First-principles data

r²SCAN run on Sc3RhInAl2Ge2 (space group Amm2) finished: plasma frequency = 2.66 eV, rms Fermi velocity = 3.88 ×10⁵ m/s, resistivity times mean free path = 28.6 ×10⁻¹⁶ Ω m², lowest plasma frequency = 2.61 eV, highest plasma frequency = 2.70 eV, resistivity times mean free path along best axis = 24.7 ×10⁻¹⁶ Ω m²
r²SCAN run on Ta6PtIn (space group Pm-3) finished: plasma frequency = 3.40 eV, rms Fermi velocity = 2.44 ×10⁵ m/s, resistivity times mean free path = 12.4 ×10⁻¹⁶ Ω m²
r²SCAN run on Mg5IrAg (space group P4/mmm) finished: plasma frequency = 5.77 eV, rms Fermi velocity = 8.68 ×10⁵ m/s, resistivity times mean free path = 13.6 ×10⁻¹⁶ Ω m², lowest plasma frequency = 5.39 eV, highest plasma frequency = 5.94 eV, resistivity times mean free path along best axis = 12.7 ×10⁻¹⁶ Ω m²
r²SCAN run on CeMgPt (space group P-62m) finished: plasma frequency = 2.81 eV, rms Fermi velocity = 2.44 ×10⁵ m/s, resistivity times mean free path = 17.6 ×10⁻¹⁶ Ω m², lowest plasma frequency = 2.51 eV, highest plasma frequency = 3.33 eV, resistivity times mean free path along best axis = 12.4 ×10⁻¹⁶ Ω m²
r²SCAN run on Mg2Ir2Zn3 (space group C2/m) finished: plasma frequency = 4.91 eV, rms Fermi velocity = 7.50 ×10⁵ m/s, resistivity times mean free path = 16.3 ×10⁻¹⁶ Ω m², lowest plasma frequency = 3.91 eV, highest plasma frequency = 5.98 eV, resistivity times mean free path along best axis = 11.5 ×10⁻¹⁶ Ω m²
r²SCAN run on LiWPt6 (space group P4/mmm) finished: plasma frequency = 3.41 eV, rms Fermi velocity = 3.53 ×10⁵ m/s, resistivity times mean free path = 17.0 ×10⁻¹⁶ Ω m², lowest plasma frequency = 2.77 eV, highest plasma frequency = 3.69 eV, resistivity times mean free path along best axis = 14.9 ×10⁻¹⁶ Ω m²
r²SCAN run on K4AmNb5O15 (space group C2/m) finished: plasma frequency = 2.36 eV, rms Fermi velocity = 3.87 ×10⁵ m/s, resistivity times mean free path = 38.4 ×10⁻¹⁶ Ω m², lowest plasma frequency = 2.32 eV, highest plasma frequency = 2.40 eV, resistivity times mean free path along best axis = 37.1 ×10⁻¹⁶ Ω m²
r²SCAN run on Zr2PtBe2 (space group P4/mbm) finished: plasma frequency = 3.48 eV, rms Fermi velocity = 3.34 ×10⁵ m/s, resistivity times mean free path = 15.6 ×10⁻¹⁶ Ω m², lowest plasma frequency = 2.01 eV, highest plasma frequency = 5.31 eV, resistivity times mean free path along best axis = 7.24 ×10⁻¹⁶ Ω m²
r²SCAN run on IrPdGa2 (space group P4/mmm) finished: plasma frequency = 6.24 eV, rms Fermi velocity = 8.90 ×10⁵ m/s, resistivity times mean free path = 11.9 ×10⁻¹⁶ Ω m², lowest plasma frequency = 5.50 eV, highest plasma frequency = 7.49 eV, resistivity times mean free path along best axis = 9.17 ×10⁻¹⁶ Ω m²
r²SCAN run on ScCrRh4In2 (space group P4/mmm) finished: plasma frequency = 1.40 eV, rms Fermi velocity = 1.60 ×10⁵ m/s, resistivity times mean free path = 47.8 ×10⁻¹⁶ Ω m², lowest plasma frequency = 1.35 eV, highest plasma frequency = 1.43 eV, resistivity times mean free path along best axis = 44.0 ×10⁻¹⁶ Ω m²
r²SCAN run on Pt2RhIn (space group I-4m2) finished: plasma frequency = 4.65 eV, rms Fermi velocity = 3.59 ×10⁵ m/s, resistivity times mean free path = 9.99 ×10⁻¹⁶ Ω m², lowest plasma frequency = 4.36 eV, highest plasma frequency = 5.20 eV, resistivity times mean free path along best axis = 9.30 ×10⁻¹⁶ Ω m²
r²SCAN run on YCu3Ga2 (space group Cmmm) finished: plasma frequency = 5.78 eV, rms Fermi velocity = 7.69 ×10⁵ m/s, resistivity times mean free path = 11.8 ×10⁻¹⁶ Ω m², lowest plasma frequency = 5.58 eV, highest plasma frequency = 5.97 eV, resistivity times mean free path along best axis = 11.5 ×10⁻¹⁶ Ω m²